First-principles data

Compound, System, Functional, Remark, Height of Cl above the clean surface's top atoms [Å], Distance from Cl to the nearest Ta [Å], Distance from Cl to the nearest Si [Å], Bader charge of Cl [e]
the transition state for diffusion of Cl into the Si-terminated TaSi2(10-12) surface, "1.0 Cl atoms/nm², between its most stable site on the surface and that up to 2.15 Å deep", rev-vdW-DF2, the saddle leads to a state with a displaced host atom, -1.54, 2.33, 2.46, -0.76